First-principles data

formula & space group & method & remark & energy of mixing from HfTiS3Se and HfSnS3Se in the Pm structure [meV/atom] \\
\hline
Hf2S6Se2SnTi & Cm & PET-MAD-S 1.6 (machine-learned potential) & doubtful: it includes the strain energy of another functional's geometry & 5.378 \\